formula & symmetry & case & functional & remark & result \\
\hline
Mg6RhAg & C2/m & In substituting for Mg (13-fold site), 1 in 24 & r2SCAN meta-GGA & - & a-axis lattice constant 6.491 Å; lattice constant b 6.523 Å; unit-cell parameter c 7.937 Å; average nearest-neighbor distance at the 13-coordinate dopant site 3.056 Å; ΔV/V (per-atom volumes) 0.003 % \\
Ti2TaCu6 & P6/mmm & Li substituting for Cu, 8.33% Li & r2SCAN meta-GGA & - & a-axis lattice constant 7.339 Å; unit-cell parameter c 2.554 Å; average nearest-neighbor distance at the 11-coordinate dopant site 2.652 Å; ΔV/V (per-atom volumes) 0.473 % \\
HfGeO4 & P-421m & - & r2SCAN meta-GGA & - & a-axis lattice constant 4.618 Å; unit-cell parameter c 6.137 Å \\
AuPt$_3$Sb$_8$ & R$\bar{3}$ & - & r2SCAN meta-GGA & - & a-axis lattice constant 9.275 Å; unit-cell parameter c 11.38 Å; crystal density 10.32 g/cm^3; mean distance to the closest neighbouring atom 2.702 Å; smallest interatomic separation 2.689 Å \\
Ga3AlN4 & P3m1 & C substituting for N (site 8 of 8), 12.5% C & r2SCAN meta-GGA & - & a-axis lattice constant 3.172 Å; unit-cell parameter c 20.91 Å; average nearest-neighbor distance at the 4-coordinate dopant site 2.000 Å; ΔV/V (per-atom volumes) 1.903 % \\
Ba4SrB3N6 & Im-3m & Ca substituting for Ba, 1 in 8 & r2SCAN meta-GGA & - & a-axis lattice constant 7.934 Å; average nearest-neighbor distance at the 6-coordinate dopant site 2.656 Å; ΔV/V (per-atom volumes) -2.633 % \\
germanium disulfide & I$\bar{4}$2d & Te dopant on a S site (Te$_{\mathrm{S}}$), 12.5% Te & HSE06 hybrid DFT & - & a-axis lattice constant 5.849 Å; unit-cell parameter c 9.202 Å; average nearest-neighbor distance at the 2-coordinate dopant site 2.558 Å; ΔV/V (per-atom volumes) 6.233 % \\
strontium peroxide & Cmcm & Lu dopant on a Sr site (Lu$_{\mathrm{Sr}}$), 1 in 12 & r2SCAN meta-GGA & doubtful & a-axis lattice constant 5.203 Å; lattice constant b 8.108 Å \\
ZnCdSeTe & Pm & Li dopant on a Cd site (Li$_{\mathrm{Cd}}$) (site 2 of 2), 1 in 8 & r2SCAN meta-GGA & - & a-axis lattice constant 7.054 Å; lattice constant b 4.230 Å; unit-cell parameter c 7.560 Å; average nearest-neighbor distance at the 4-coordinate dopant site 2.626 Å; ΔV/V (per-atom volumes) -1.399 % \\
GaV$_4$SiN$_2$ & P$\bar{6}$m2 & In dopant on a vanadium site (In$_{\mathrm{V}}$) (site 1 of 2), 1 in 16 & r2SCAN meta-GGA & - & a-axis lattice constant 2.927 Å; unit-cell parameter c 12.56 Å; average nearest-neighbor distance at the 3-coordinate dopant site 2.381 Å; ΔV/V (per-atom volumes) 3.182 % \\
Ba2AuN & R-3m & - & HSE06 hybrid DFT & - & a-axis lattice constant 4.066 Å; unit-cell parameter c 23.98 Å \\
Zr$_2$N$_2$Te & P$\bar{3}$m1 & - & r2SCAN meta-GGA & - & a-axis lattice constant 3.697 Å; unit-cell parameter c 7.092 Å; crystal density 6.688 g/cm^3; mean distance to the closest neighbouring atom 2.353 Å; mean separation ⟨d⟩ between tellurium and its 18 closest neighbors 3.408 Å \\